Calculations on a neutral As vacancy (next to 4 Ga) in Ga4BAs5 (space group I-4) (40-atom cell) with DFT-r2SCAN yield a mean outward shift of the defect site's first shell of neighbours of -0.317 Å and a largest shift of a host atom of 0.339 Å. With DFT-r2SCAN, we obtain for a neutral Al-on-C antisite in Al2C (space group P63/mmc) (54-atom cell) a mean outward shift of the defect site's first shell of neighbours of 0.360 Å and a largest shift of a host atom of 0.362 Å.